{"formula": "surface-hydroxylated alpha-Al2O3(0001) with bridged OH groups at an areal density of 15.3 nm⁻²", "case": "ordered monolayer of the aminosilane C16H21NSi (O-H* + R-SiMe2(NMe2) → O-SiMe2R* + HNMe2, R = biphenyl-4-yl), molecules packed at 2.56 per nm², 2 to a cell", "xc": "r2SCAN+rVV10 on rev-vdW-DF2 geometries", "remark": "not checked against measurements", "reaction energy per molecule (from the uncoated surface and the gas, negative if favourable) [eV]": -0.76}
{"formula": "β-Si3N4(0001) with 6.0 OH and 6.0 NH per nm²", "case": "ordered monolayer of the silanetriol C6H8O3Si (O-H* + R-Si(OH)3 → O-Si(OH)2R* + H2O, R = phenyl), 4 molecules per nm², 2 per cell", "xc": "rev-vdW-DF2", "remark": "not checked against measurements; the silanes aren't cross-linked", "reaction energy per molecule (from the uncoated surface and the gas, negative if favourable) [eV]": -0.77, "reaction energy per area (from the uncoated surface and the gas, negative if favourable) [eV/nm²]": -3.1}
{"formula": "bare Cu(100)", "case": "ordered monolayer of the phosphonic acid C2H7O3P (R-PO(OH)2 → RPO3H* + ½ H2, R = ethyl), 5.26 molecules per nm², 2 per cell", "xc": "optB88-vdW on rev-vdW-DF2 geometries", "remark": "not checked against measurements; a proton has passed between the heads, so the equation gives their average form", "reaction energy per molecule (from the uncoated surface and the gas, negative if favourable) [eV]": -2.00}
{"formula": "pristine (110) facet of W", "case": "ordered monolayer of the thiol C12H23F3S (R-SH → RS* + ½ H2, R = 12,12,12-trifluorododecyl), molecules packed at 3.54 per nm², 1 to a cell", "xc": "rev-vdW-DF2", "remark": "not checked against measurements", "reaction energy per molecule (from the uncoated surface and the gas, negative if favourable) [eV]": -3.39, "reaction energy per area (from the uncoated surface and the gas, negative if favourable) [eV/nm²]": -12.0, "work function of the uncoated surface [eV]": 5.07}
{"formula": "pristine (0001) facet of Co", "case": "ordered monolayer of the carboxylic acid C7H6O2 (R-COOH → RCOO* + ½ H2, R = phenyl), molecules packed at 3.17 per nm², 1 to a cell", "xc": "optB88-vdW on rev-vdW-DF2 geometries", "remark": "not checked against measurements", "reaction energy per molecule (from the uncoated surface and the gas, negative if favourable) [eV]": -1.45}
{"formula": "OH-terminated α-quartz SiO2(0001) with 9.7 geminal OH groups per nm²", "case": "ordered monolayer of the aminosilane C6H17NSi (O-H* + R-SiMe2(NMe2) → O-SiMe2R* + HNMe2, R = ethyl), molecules packed at 3.25 per nm², 2 to a cell", "xc": "BEEF-vdW on rev-vdW-DF2 geometries", "remark": "not checked against measurements", "reaction energy per molecule (from the uncoated surface and the gas, negative if favourable) [eV]": -0.16}
{"formula": "(001) face of bare monoclinic HfO2", "case": "ordered monolayer of the thiol C6H6S (R-SH → RS* + H*, R = phenyl, H* on a surface anion), molecules packed at 3.79 per nm², 2 to a cell", "xc": "r2SCAN+rVV10 on rev-vdW-DF2 geometries", "remark": "not checked against measurements", "reaction energy per molecule (from the uncoated surface and the gas, negative if favourable) [eV]": -1.95}
{"formula": "pristine (110) facet of Mo", "case": "ordered monolayer of the carboxylic acid C12H24O3 (R-COOH → RCOO* + ½ H2, R = 11-hydroxyundecyl), molecules packed at 3.58 per nm², 1 to a cell", "xc": "r2SCAN+rVV10 on rev-vdW-DF2 geometries", "remark": "not checked against measurements; a carboxylate has bent over, and binds through its carbon too", "reaction energy per molecule (from the uncoated surface and the gas, negative if favourable) [eV]": -3.52}
{"formula": "pristine (111) facet of Au", "case": "ordered monolayer of the thiol C11H24S (R-SH → RS* + ½ H2, R = undecyl), molecules packed at 4.58 per nm², 1 to a cell", "xc": "BEEF-vdW on rev-vdW-DF2 geometries", "remark": "not checked against measurements; without the metal adatoms that real thiolates bind; without the herringbone reconstruction", "reaction energy per molecule (from the uncoated surface and the gas, negative if favourable) [eV]": -0.79}
{"formula": "pristine (111) facet of Ag", "case": "ordered monolayer of the thiol C10H5F17S (R-SH → RS* + ½ H2, R = 1H,1H,2H,2H-perfluorodecyl), molecules packed at 2.32 per nm², 1 to a cell", "xc": "optB88-vdW on rev-vdW-DF2 geometries", "remark": "not checked against measurements; without the metal adatoms that real thiolates bind", "reaction energy per molecule (from the uncoated surface and the gas, negative if favourable) [eV]": -1.84}
{"formula": "clean GaN(10-10) surface", "case": "ordered monolayer of the thiol C8H18S (R-SH → RS* + H*, R = octyl, H* on a surface anion), molecules packed at 4.06 per nm², 2 to a cell", "xc": "r2SCAN+rVV10 on rev-vdW-DF2 geometries", "remark": "not checked against measurements", "reaction energy per molecule (from the uncoated surface and the gas, negative if favourable) [eV]": -3.51}
{"formula": "clean anatase TiO2(101) surface", "case": "ordered monolayer of the thiol C12H26S (R-SH → RS* + H*, R = dodecyl, H* on a surface anion), molecules packed at 3.45 per nm², 2 to a cell", "xc": "optB88-vdW on rev-vdW-DF2 geometries", "remark": "not checked against measurements; protons moved, so the layer isn't quite the equation's product", "reaction energy per molecule (from the uncoated surface and the gas, negative if favourable) [eV]": -2.16}
{"formula": "clean TiN(100) surface", "case": "ordered monolayer of the thiol C10H5F17S (R-SH → RS* + ½ H2, R = 1H,1H,2H,2H-perfluorodecyl), molecules packed at 3.74 per nm², 2 to a cell", "xc": "r2SCAN+rVV10 on rev-vdW-DF2 geometries", "remark": "not checked against measurements", "reaction energy per molecule (from the uncoated surface and the gas, negative if favourable) [eV]": -2.10, "work function of the uncoated surface [eV]": 2.78}
{"formula": "bare Ru(0001)", "case": "ordered monolayer of the sulfonic acid C18H38O3S (R-SO3H → RSO3* + ½ H2, R = octadecyl), 3.97 molecules per nm², 1 per cell", "xc": "rev-vdW-DF2", "remark": "not checked against measurements", "reaction energy per molecule (from the uncoated surface and the gas, negative if favourable) [eV]": -3.25, "reaction energy per area (from the uncoated surface and the gas, negative if favourable) [eV/nm²]": -12.9, "work function of the uncoated surface [eV]": 5.37}
{"formula": "(-111) face of bare monoclinic ZrO2", "case": "ordered monolayer of the carboxylic acid C19H38O2 (R-COOH → RCOO* + H*, R = octadecyl, H* on a surface anion), molecules packed at 2.25 per nm², 1 to a cell", "xc": "r2SCAN+rVV10 on rev-vdW-DF2 geometries", "remark": "not checked against measurements", "reaction energy per molecule (from the uncoated surface and the gas, negative if favourable) [eV]": -4.00}
{"formula": "(001) face of bare monoclinic WO3", "case": "ordered monolayer of the thiol C18H38S (R-SH → RS* + H*, R = octadecyl, H* on a surface anion), molecules packed at 1.84 per nm², 1 to a cell", "xc": "optB88-vdW on rev-vdW-DF2 geometries", "remark": "not checked against measurements; protons moved, so the layer isn't quite the equation's product", "reaction energy per molecule (from the uncoated surface and the gas, negative if favourable) [eV]": -2.99}
{"formula": "bare wurtzite ZnO(10-10)", "case": "ordered monolayer of the thiol C8H18S (R-SH → RS* + H*, R = octyl, H* on a surface anion), molecules packed at 4.47 per nm², 3 to a cell", "xc": "rev-vdW-DF2", "remark": "not checked against measurements", "reaction energy per molecule (from the uncoated surface and the gas, negative if favourable) [eV]": -2.34, "reaction energy per area (from the uncoated surface and the gas, negative if favourable) [eV/nm²]": -10.5}
{"formula": "pristine (111) facet of Ir", "case": "ordered monolayer of the thiol C4H10S (R-SH → RS* + ½ H2, R = butyl), molecules packed at 5.24 per nm², 1 to a cell", "xc": "rev-vdW-DF2", "remark": "not checked against measurements; a thicker slab probably binds a little more strongly", "reaction energy per molecule (from the uncoated surface and the gas, negative if favourable) [eV]": -1.88, "reaction energy per area (from the uncoated surface and the gas, negative if favourable) [eV/nm²]": -9.9}